DFT results

r2SCAN+rVV10 gives tricarbonyl(1,3-cyclohexadiene)ruthenium adsorbed on a full inhibitor layer of butanal (bound by butanal → C4H7O* + ½ H2; 3.8 per nm²), less one molecule per cell, on clean (0001) surface of ruthenium (A = 1.57 nm² per cell) (remark: it binds more strongly between the inhibitors; the inhibitors move aside, over an unknown barrier) a nearest-neighbour distance from the molecule's O to surface Ru of 2.30 Å, a precursor Ru height relative to the top of the undisturbed layer (highest heavy atom) of 0.8 Å and a net Bader charge of the adsorbed molecule of -0.04 e.